DFT results

P2Se3 (P21/c)
functional: r2SCAN+rVV10
κ_lat along the a axis at 300 K from the phonon Boltzmann equation in r2SCAN: 2.44 W m⁻¹ K⁻¹
phonon thermal conductivity along b at 300 K from r²SCAN Boltzmann transport calculations: 0.79 W m⁻¹ K⁻¹
lattice thermal conductivity along the c axis at 300 K (BTE, r2SCAN): 5.45 W m⁻¹ K⁻¹
mean free path above which phonons carry half of the heat at 300 K (Boltzmann transport, r²SCAN): 20.1 nm
average LTC at 300 K excluding isotope scattering, from r2SCAN Boltzmann transport calculations: 3.00 W m⁻¹ K⁻¹
4ph scattering rate Γ_4ph normalised by the total rate for heat-carrying modes at 300 K (BTE with r2SCAN force constants): 9.4 %

chalcopyrite silver aluminum telluride
functional: r2SCAN+rVV10
κ_lat along the a axis at 300 K from the phonon Boltzmann equation in r2SCAN: 1.58 W m⁻¹ K⁻¹
phonon thermal conductivity along b at 300 K from r²SCAN Boltzmann transport calculations: 1.58 W m⁻¹ K⁻¹
lattice thermal conductivity along the c axis at 300 K (BTE, r2SCAN): 1.43 W m⁻¹ K⁻¹
mean free path above which phonons carry half of the heat at 300 K (Boltzmann transport, r²SCAN): 48.0 nm
average LTC at 300 K excluding isotope scattering, from r2SCAN Boltzmann transport calculations: 1.53 W m⁻¹ K⁻¹
4ph scattering rate Γ_4ph normalised by the total rate for heat-carrying modes at 300 K (BTE with r2SCAN force constants): 26.0 %